DFT results

HSE06+D3(BJ) gives triclinic C9H5N [P-1, No. 2] (at 1 GPa) a computed minimum direct band gap of 3.948 eV.